According to r2SCAN+rVV10, a surface Rh atom (bonded to 9 Rh, and to O of the adsorbate; 0.1 Å above the adsorbate-free surface's top heavy atom) beside reacted HCOOH (split into CHO2 (on Rh) and H (on Rh)) on bare Rh(111) surface (surface coverage 1.01 nm⁻²) (remark: other products may be lower) has a minimum bond distance r_min(Rh–Rh) of 2.65 Å, a length of the longest rhodium–rhodium bond of 2.74 Å and a d(Rh–O_ads) of 2.13 Å.